Calculations on the (310) surface of NdVO4 in I41/amd with DFT (r2SCAN) yield a surface energy per unit area of 0.75 J m-2.

Calculations on the cubic SnLa3 (211) surface in Pm-3m, No. 221 with DFT (PBE) yield a surface energy per unit area of 0.85 J m-2.

With DFT (PBE), we obtain for the anti-Th3P4-type Y4Sb3 (110) surface a surface energy per unit area of 0.96 J m-2.

With DFT (r2SCAN), we obtain for the (100) surface of Nb4N5 in I4/m a surface energy per unit area of 1.72 J m-2.

Calculations on the γ-Ga (111) surface with DFT (r2SCAN) yield a surface energy per unit area of 0.59 J m-2. In the lab, Ga (Cmce) shows a mean surface energy of 0.77 J/m² (293 K).

Calculations on the L12 ZnPt3 (110) surface in Pm-3m, No. 221 with DFT (r2SCAN) yield a surface energy per unit area of 1.88 J m-2.

With DFT (r2SCAN), we obtain for the hexagonal CuLa3GeSe7 (10-10) surface in P63, No. 173 (alternate slab termination) a surface energy per unit area of 0.63 J m-2.

Calculations on the hexagonal Zr2N2Se (10-11) surface in P63/mmc, No. 194 with r²SCAN+rVV10 (remark: may be polar) yield a surface energy per unit area of 1.71 J m-2.